Hf3ZrGa2 (Fmm2), (001) surface, ending in Hf over 2 Ga | r2SCAN | vacuum work function 3.50 eV